Calculated properties

Within DD-PBE0 on HSE06 geometries, the O-O pair (O_N–O_N) in h-boron nitride (P6₃/mmc, hexagonal) (at the measured lattice, charge +1, spin 1/2, about Cs symmetry, nucleus: N with 3 B at 1.45 Å, 3.88 Å from the atom with the most spin, mean of 2 alike) is found to have an isotropic part of the nitrogen-14 hyperfine tensor of 0.78 MHz, a ¹⁴N dipolar HFCC A_dip (A∥ = A_iso + 2A_dip) of 0.18 MHz, a CQ(¹⁴N) of -0.06 MHz and a spin-up minus spin-down electron count in the atom's Voronoi cell of 0.003 electrons.

the reactant complex (RC) for the ligand-exchange reaction Ta(CH₃)₃Cl₂ + GeH₄ → TaH(CH₃)₃Cl + GeH₃Cl in the gas phase (multiplicity: singlet) was studied in ωB97X-D3(BJ), where its S_rel (298 K, 1 bar, separated reactants as zero) equals -112.4 J/(mol K) and its Hirshfeld charge of the first reactant fragment equals 0.00 e.

Within optB88-vdW//rev-vdW-DF2, the reaction Co(Me-amd)2* → Co(CH3NC(CH2)NCH3)(Me-amd)* + H* on Si-terminated CoSi2(111) precovered with 2.7 N(CH3)2 per nm² (1.49 nm² cell, Me-amd: N,N'-dimethylacetamidinate) (remark: the same calculation in rev-vdW-DF2 missed its lab check on clean surfaces' barriers; an adsorbed state may be short-lived) is found to have an activation energy from the adsorbed reactant of 0.84 eV.

a single Cl adatom on Ag(110) was studied in transition-state theory on RPBE with r2SCAN+rVV10's prefactor (remark: the same calculation in r2SCAN+rVV10 missed its lab check on barriers; only a scale, as the barrier is under 3 kT), where its per-path rate constant for hopping in the lowest-barrier direction at 400 °C equals 1.9e+10 s⁻¹.

Au on Si's site next to interstitial Cr in diamond cubic Si (Fd-3m) (charge -1, spin 2, about Cs symmetry, nucleus: Si with 4 Si at 2.32 to 2.36 Å, 4.83 Å from the atom with the most spin) was studied in HSE06 (remark: sensitive to the k-mesh; the isotropic part lacks core polarization), where its ²⁹Si HFC Axx (principal value of smallest magnitude) equals -12.9 MHz, its ²⁹Si hyperfine parameter A2 (principal values ordered by magnitude) equals -13.0 MHz and its silicon-29 hyperfine interaction along the principal axis of strongest coupling equals -15.2 MHz.

The B-Be pair (B_Si–Be_Si) in 4H-silicon carbide (P6₃mc, hexagonal) (4H polytype, charge 0, spin 1/2, on the hexagonal site of Si and the hexagonal site of Si, about C1 symmetry, nucleus: Si with 4 C at 1.86 to 1.90 Å, 1.86 Å from the atom with the most spin) was studied in HSE06 (remark: the cell is far too small for this state; the isotropic part lacks core polarization), where its ²⁹Si Fermi contact term equals 9.43 MHz and its ²⁹Si anisotropic hyperfine parameter b (with A∥ = a + 2b) equals -0.11 MHz.

The C-Li pair (C_N–Li_Al) in wurtzite aluminum nitride (P6₃mc, hexagonal) (charge -1, atom: Li with 3 N at 1.94 to 1.95 Å and 1 C at 2.49 Å, part of the defect) was studied in r2SCAN ΔSCF (remark: such values missed their lab check, which had only other elements), where its Li 1s core-level shift with respect to Li_Al in the -2 charge state equals 1.01 eV, its initial-state term of ΔEB(Li 1s) (reference: Li on the Al site, defect charge -2) equals 1.08 eV and its core-hole screening contribution to the Li 1s binding-energy shift with respect to substitutional Li_Al with charge -2 equals -0.07 eV.

Within r2SCAN+rVV10, the ligand transfer F* + Si(CH3)4 → CH3* + SiF(CH3)3, which hands CH3 to a top Ga atom (originally bonded to 5 F) on amorphous form of GaF₃ (surface area of 1.39 nm² per cell) (remark: one site of one small amorphous model) is found to have a q_Bader(F, reacting atom) at the TS of -0.78 e, a q_Bader(Ga, reacting atom) at the TS of 1.94 e, a q_Bader(Si, reacting atom) at the TS of 2.85 e and a q_Bader(C, reacting atom) at the TS of -0.40 e.

the reaction of GeH₂F₂ with HF to form GeHF₃ and H₂ in the gas phase was studied in ωB97M-V//ωB97X-D3(BJ) (remark: this method missed its lab check on activation energies), where its enthalpy barrier at 298 K with respect to the free reactants on the singlet potential energy surface equals 133.6 kJ/mol.

CH₂CF₂* → CHCF₂* + H* on Ir(100) was studied in harmonic transition-state theory on rev-vdW-DF2 (remark: this method missed its lab check on barriers), where its 200 °C forward rate constant, log10(k/s⁻¹) equals 9.6, its 300 °C forward rate constant, log10(k/s⁻¹) equals 10.2, its 400 °C forward rate constant, log10(k/s⁻¹) equals 10.6, its log10 kb (s⁻¹ per site, unit coverages) at 300 °C equals 7.4 and its log10 of the reaction probability per gas-surface collision at 300 °C equals 0.0.

Within harmonic transition-state theory on optB88-vdW//rev-vdW-DF2, the decomposition of SiH₂Cl₂* to SiH₂Cl* + Cl* over silicon-terminated TaSi₂(10-12) with preadsorbed iodine (6.5 atoms/nm²) (in-plane cell area 1.53 nm²) (remark: the same calculation in rev-vdW-DF2 missed its lab check on clean surfaces' barriers; the surface itself rearranges; an adsorbed state may be short-lived; it may split as it lands; the layer rearranges into a higher form than its reference, and a lower one may exist; the search may have missed a lower arrangement of the layer) is found to have a 200 °C forward rate constant, log10(k/s⁻¹) of -10.8, a 300 °C forward rate constant, log10(k/s⁻¹) of -7.0 and a 400 °C forward rate constant, log10(k/s⁻¹) of -4.3.

Within r2SCAN, Mn replacing Si at the Ta-terminated WC-type TaN(0001)/C54 TiSi₂(001) coincidence interface (solute coverage of one atom per 1.38 nm², surface unit cells matched 7:19, relative rotation 4.2°, -1.2% and -1.8% strain on TaN, a < b < c setting) (remark: not checked against measurements; an idealized interface, with no sites tried inside the TaN; may depend strongly on the coverage; the host has moments that may be an artifact; the conductor would break within itself first) is found to have a surface segregation energy of a substitutional solute from bulk TiSi₂ onto the TiSi₂ fracture surface (< 0 when bound) of -1.78 eV.

Within G0W0@ωB97X-D3(BJ)//ωB97X-D3(BJ), gaseous TeS (name: tellurium monosulfide) (remark: not checked against measurements) is found to have an EB of occupied level 7 (numbered from the HOMO, degenerate levels grouped) of 18.7 eV, an EB of occupied level 8 (numbered from the HOMO, degenerate levels grouped) of 22.3 eV and an EB of occupied level 9 (numbered from the HOMO, degenerate levels grouped) of 23.0 eV.

one oxygen atom introduced into the amorphous Ru₇₀Ta₃₀ structure (in one cell, at the most stable site, with nearby atoms Ta 2.02, Ta 2.07, Ta 2.09, Ru 2.27 Å away, without zero-point energy) was studied in RPBE on rescaled r2SCAN geometries (remark: not checked against measurements; the glass itself settled at a site, which makes this unsure; a most stable site has a host atom moved to another place, and a lower one may have been missed; a learned potential made the glass), where its absorption energy per atom at the most stable site relative to triplet-state O₂ gas equals -2.00 eV.

thermal (non-plasma) ALD of Co onto Co(0001) with sequential Co(iPr-amd)2 and N₂O exposures, Co(iPr-amd)2 first (doses: 10 Pa for 2 s then 100 Pa for 10 s, with 5 s purges, iPr-amd: N,N'-diisopropylacetamidinate) was studied in a mean-field microkinetic model on RPBE//rev-vdW-DF2 (worse than guessing on published processes) (remark: this model missed its lab check; the precursor already loosens a ligand as it lands; the model has no sink for the precursor's carbon, so any that stays limits growth; the precursor may be bound too weakly, as this method favours another spin; saturation is unsure, as dense layers rebuild the surface; no growth of Co; that may be false, as this functional puts deposition too far uphill), where its net areal density of Co atoms added per cycle at 100 °C equals 0.00 atoms/nm², its net areal density of Co atoms added per cycle at 200 °C equals 0.00 atoms/nm², its net areal density of Co atoms added per cycle at 300 °C equals 0.00 atoms/nm² and its net areal density of Co atoms added per cycle at 400 °C equals 0.00 atoms/nm².

Within HSE06, Cl on O's site in amorphous In-Ga-Zn oxide (In:Ga:Zn = 1:3:6) (at an O site originally bonded to Ga at 1.83 Å, Zn at 1.94 Å, Zn at 1.94 Å, Zn at 2.40 Å) (remark: a learned potential made the glass; not checked against measurements; one site in one model) is found to have a Fermi level, counted upwards from the conduction band minimum, at which the ion takes two electrons and parts into a neutral O vacancy and a distant ion (charge +1) of 0.13 eV.